Simulation summary

## Si0.5Ge0.5(100)-(2×1):H with one H per dimer atom, C atom (in C5H9O2; bonded to 2 C and O) of reacted acetylacetone (enol) (turned into C5H9O2 (with H from the slab, on Si)), surface coverage 0.82 nm⁻²
r2SCAN ΔSCF on r2SCAN+rVV10 geometries results
remark: not checked against measurements; one random arrangement of the alloy; other products may be lower
C 1s XPS chemical shift with respect to the C atom of gaseous acetylacetone that is bonded to O and 2 C and lies 1.25, 1.43 and 1.50 Å from its non-hydrogen neighbours: -2.20 eV
initial-state part of the C 1s shift (relative to C bonded to O and 2 C in gaseous Hacac, 1.25, 1.43 and 1.50 Å from its heavy neighbours): -0.65 eV
final-state (screening) part of the C 1s shift (relative to C bonded to O and 2 C in gaseous Hacac, 1.25, 1.43 and 1.50 Å from its heavy neighbours): -1.55 eV

## wurtzite Al0.75Sc0.25N carrying Zn on the cation sublattice at 4.17% site occupancy and O on the anion sublattice at 4.17% site occupancy, zero stress, single Al34Sc12Zn2N46O2 SQS, monodomain state
DFT (PBEsol) results
remark: the same calculation in r2SCAN+rVV10 missed its lab check
d33: 18.1 pm/V
d31: -6.8 pm/V
d15: -3.1 pm/V
d33,f with in-plane substrate clamping, along c: 10.51 pm/V